DFT results

Within r²SCAN+rVV10, Zr₂BCl₂ [P-3m1, No. 164] is found to have a mean atomic volume of 19.2 Å³ per atom.